Formula, Symmetry, Functional, Modulus of elasticity in shear [GPa], Young's modulus [GPa], observed
Pt8ScP2, C2/m, r2SCAN meta-GGA, 48.5, 134, -
AlSb, F-43m, r2SCAN meta-GGA, 33, 82, "shear modulus 31.1 GPa (zincblende, isotropic polycrystal average), Young's modulus 83 GPa (polycrystal, 298 K)"